formula  theory  remark  D_0 [eV]
the gas-phase dissociation Pd(allyl)(OH) → Pd(OH) + allyl  CCSD(T)//ωB97X-D3(BJ)  not checked against measurements  3.05
the gas-phase dissociation W(OMe)2 → W(OMe) + OCH3  r2SCAN-D4//ωB97X-D3(BJ)  not checked against measurements; a ground state's spin is unsure  5.02